Calculated properties

monoclinic zirconia, Cl–Mg defect pair (Cl_O–Mg_Zr), charge 0, spin 1/2, on the O site with 3 Zr at a mean 2.09 Å, about C1 symmetry, nucleus: Zr with 7 O at 2.09 to 2.21 Å and 1 Cl at 3.26 Å, 2.14 Å from the atom with the most spin by PBEsol on HSE06 geometries (remark: this charge is never the stable one; the isotropic part is numerically unsure by about 3 MHz; the isotropic part lacks core polarization) → isotropic ⁹¹Zr hyperfine coupling a 8.73 MHz